{"compound": "ZnLi2SiS4", "space_group": "I-4", "method": "DFT (r2SCAN)", "bulk modulus B [GPa]": 48}